DFT results

Sn4S6TeSe (No. 156); LDA (remark: doubtful: it includes the strain energy of another functional's geometry); enthalpy of mixing ΔH_mix from the P-3m1 end members Sn2S3Se and Sn2S3Te: 2.844 meV/atom